## reduced-density amorphous InGaZnO4 (ρ = 4.75 g cm⁻³), Zn atom (bonded to 4 O; 3.08 Å from the defect) at an O vacancy holding two H (charge +2; as one H on metal and a hydroxyl; the missing O was bonded to 2 In, 1 Ga and 1 Zn; nearest metals Ga at 1.9 Å, In at 2.2 Å, In at 2.6 Å, Zn at 2.6 Å and Zn at 3.5 Å)
LAK on r²SCAN geometries results
remark: such values missed their lab check; a learned potential made the glass
quadrupole coupling C_Q of ⁶⁷Zn: 26.3 MHz